Task: estimate the r2SCAN result for neutral Hf_Nb in NbHfN2 (No. 57) (32-atom supercell).
Answer: average displacement of first-nearest-neighbor atoms away from the defect site 0.014 Å and maximum displacement of a host atom from its unrelaxed position 0.032 Å

Q: What does r2SCAN give for neutral v_Cd (site 2 of 7) in HgCd7Se7Te (No. 8) (32-atom supercell)?
A: The average displacement of first-nearest-neighbor atoms away from the defect site is -0.117 Å and the maximum displacement of a host atom from its unrelaxed position is 0.202 Å.

Q: What does r2SCAN give for neutral Sc_Y in InSc3Y2N6 (No. 10) (24-atom supercell)?
A: The average displacement of first-nearest-neighbor atoms away from the defect site is -0.063 Å and the maximum displacement of a host atom from its unrelaxed position is 0.070 Å.

Q: What does r2SCAN give for neutral Cu_Pd (site 3 of 3) in Ga6CuPd5 (No. 12) (36-atom supercell)?
A: The average displacement of first-nearest-neighbor atoms away from the defect site is -0.026 Å and the maximum displacement of a host atom from its unrelaxed position is 0.131 Å.

Q: What does r2SCAN give for neutral Si_Mn in AlMnSi (No. 62) (24-atom supercell)?
A: The average displacement of first-nearest-neighbor atoms away from the defect site is 0.046 Å and the maximum displacement of a host atom from its unrelaxed position is 0.153 Å.

Task: estimate the HSE06 result for neutral Ge_Hf (site 2 of 2) in Hf3GeO8 (No. 10) (24-atom supercell).
Answer: average displacement of first-nearest-neighbor atoms away from the defect site -0.129 Å and maximum displacement of a host atom from its unrelaxed position 0.154 Å

Task: estimate the r2SCAN result for neutral v_Mg in GaCo6MgC2 (No. 225) (40-atom supercell).
Answer: average displacement of first-nearest-neighbor atoms away from the defect site -0.025 Å and maximum displacement of a host atom from its unrelaxed position 0.025 Å

Task: estimate the r2SCAN result for neutral As_Ga (site 2 of 3) in AlGa3N2As2 (No. 8) (32-atom supercell) (remark: doubtful: the result may have an error that comes from the set-up or the analysis).
Answer: average displacement of first-nearest-neighbor atoms away from the defect site 0.390 Å

Task: estimate the r2SCAN result for a neutral Br-on-Cl antisite in SrClBr (P4/nmm) (24-atom cell).
Answer: average displacement of first-nearest-neighbor atoms away from the defect site 0.054 Å and maximum displacement of a host atom from its unrelaxed position 0.054 Å

Q: What does r2SCAN give for a neutral Hf vacancy in HfTiRh6 (P4/mmm) (32-atom cell)?
A: The average displacement of first-nearest-neighbor atoms away from the defect site is -0.062 Å and the maximum displacement of a host atom from its unrelaxed position is 0.085 Å.

Q: What does r2SCAN give for neutral v_O (site 3 of 8) in Zn5Mg3O8 (No. 6) (32-atom supercell)?
A: The average displacement of first-nearest-neighbor atoms away from the defect site is -0.067 Å and the maximum displacement of a host atom from its unrelaxed position is 0.296 Å.

Task: estimate the r2SCAN result for a neutral Y vacancy (next to 4 Ni and 4 Ru) in Y4RuNi3 (P4/mmm) (32-atom cell).
Answer: average displacement of first-nearest-neighbor atoms away from the defect site 0.138 Å and maximum displacement of a host atom from its unrelaxed position 0.573 Å

Task: estimate the r2SCAN result for neutral v_Ba (3-fold site) in Ba2GeNAs (No. 11) (40-atom supercell).
Answer: average displacement of first-nearest-neighbor atoms away from the defect site 0.302 Å and maximum displacement of a host atom from its unrelaxed position 0.357 Å

Task: estimate the r2SCAN result for neutral Pd_Fe in Pd7Fe (No. 225) (32-atom supercell).
Answer: average displacement of first-nearest-neighbor atoms away from the defect site 0.047 Å and maximum displacement of a host atom from its unrelaxed position 0.047 Å

Task: estimate the r²SCAN+rVV10 result for neutral Se_S (site 2 of 3) in Pb4S3Se (No. 10) (32-atom supercell).
Answer: average displacement of first-nearest-neighbor atoms away from the defect site 0.052 Å and maximum displacement of a host atom from its unrelaxed position 0.060 Å

Task: estimate the r2SCAN result for neutral v_La in La4Si3 (No. 220) (28-atom supercell).
Answer: average displacement of first-nearest-neighbor atoms away from the defect site -0.007 Å and maximum displacement of a host atom from its unrelaxed position 0.471 Å

Q: What does HSE06 give for a neutral O vacancy (site 1 of 9) in Al2O3 (Pm) (30-atom cell)?
A: The average displacement of first-nearest-neighbor atoms away from the defect site is -0.080 Å and the maximum displacement of a host atom from its unrelaxed position is 0.377 Å.

Task: estimate the r2SCAN result for a neutral Ge-on-In antisite in InNiGe (F-43m) (24-atom cell).
Answer: average displacement of first-nearest-neighbor atoms away from the defect site -0.155 Å and maximum displacement of a host atom from its unrelaxed position 0.155 Å

Q: What does r2SCAN give for a neutral Ge-on-P antisite in Ge3P4 (P-43m) (28-atom cell)?
A: The average displacement of first-nearest-neighbor atoms away from the defect site is 0.002 Å and the maximum displacement of a host atom from its unrelaxed position is 0.059 Å.

Task: estimate the r2SCAN result for neutral v_In (site 1 of 3) in In5P4As (No. 12) (30-atom supercell).
Answer: average displacement of first-nearest-neighbor atoms away from the defect site 0.116 Å and maximum displacement of a host atom from its unrelaxed position 0.144 Å

Q: What does r2SCAN give for a neutral Pd vacancy (site 2 of 2) in Pt5Pd3 (P4/mmm) (32-atom cell)?
A: The average displacement of first-nearest-neighbor atoms away from the defect site is -0.040 Å and the maximum displacement of a host atom from its unrelaxed position is 0.065 Å.

Task: estimate the r2SCAN result for neutral Au_Al in AlAu3Pd4 (No. 139) (32-atom supercell).
Answer: average displacement of first-nearest-neighbor atoms away from the defect site 0.059 Å and maximum displacement of a host atom from its unrelaxed position 0.109 Å

Q: What does r2SCAN give for neutral v_Au in BiAuSr (No. 194) (24-atom supercell)?
A: The average displacement of first-nearest-neighbor atoms away from the defect site is -0.174 Å and the maximum displacement of a host atom from its unrelaxed position is 0.174 Å.

Q: What does r2SCAN give for neutral Ge_Si in SnSiGe2 (No. 115) (32-atom supercell)?
A: The average displacement of first-nearest-neighbor atoms away from the defect site is 0.041 Å and the maximum displacement of a host atom from its unrelaxed position is 0.044 Å.

Q: What does r2SCAN give for neutral Mn_W in manganese(II) tungstate (No. 2) (36-atom supercell)?
A: The average displacement of first-nearest-neighbor atoms away from the defect site is 0.097 Å and the maximum displacement of a host atom from its unrelaxed position is 0.232 Å.

Q: What does r2SCAN give for neutral v_Si (next to 3 Ru and 6 Zr) in RuZrSi (No. 9) (36-atom supercell)?
A: The average displacement of first-nearest-neighbor atoms away from the defect site is -0.047 Å and the maximum displacement of a host atom from its unrelaxed position is 0.228 Å.

Task: estimate the r2SCAN result for neutral v_Te (site 3 of 4) in Sn3AuTe4 (No. 160) (32-atom supercell).
Answer: average displacement of first-nearest-neighbor atoms away from the defect site -0.025 Å and maximum displacement of a host atom from its unrelaxed position 0.519 Å

Q: What does r2SCAN give for neutral v_Fe (3-fold site) in BiSnFe2O6 (No. 146) (40-atom supercell) (remark: not the ground state)?
A: The average displacement of first-nearest-neighbor atoms away from the defect site is 0.231 Å and the maximum displacement of a host atom from its unrelaxed position is 0.340 Å.

Task: estimate the r2SCAN result for neutral v_Bi in BiMgBaH (No. 156) (32-atom supercell).
Answer: average displacement of first-nearest-neighbor atoms away from the defect site -0.362 Å and maximum displacement of a host atom from its unrelaxed position 0.370 Å

Q: What does r2SCAN give for neutral v_Ti (site 1 of 2) in CrTi2Zr2N5 (No. 107) (50-atom supercell) (remark: not the ground state)?
A: The average displacement of first-nearest-neighbor atoms away from the defect site is 0.108 Å and the maximum displacement of a host atom from its unrelaxed position is 0.141 Å.

Task: estimate the r2SCAN result for neutral v_Zr (next to 2 Mg, 4 Sc and 6 Zr) in Zr2ScMg (No. 25) (32-atom supercell).
Answer: average displacement of first-nearest-neighbor atoms away from the defect site 0.002 Å and maximum displacement of a host atom from its unrelaxed position 0.118 Å

Task: estimate the r2SCAN result for neutral v_Hf in HfLaGe3 (No. 194) (30-atom supercell).
Answer: average displacement of first-nearest-neighbor atoms away from the defect site -0.141 Å and maximum displacement of a host atom from its unrelaxed position 0.195 Å